ωB97M-V//ωB97X-D3(BJ) predicts that gaseous Ge(dmae)2 (name: bis(2-dimethylaminoethoxo)germanium) has an rms radius of the hole orbital for vertical ionization of 2.2 Å.